Calculated properties

According to HISS+SOC, the (100) surface of AgAlO2 [Pna21] (8.0 Å film) has a computed min. direct gap of 3.392 eV. According to HISS+SOC, CuFrO [#63] has a computed min. direct gap of 2.509 eV and a hole effective mass m_h* harmonically averaged over directions of 0.918 m_e.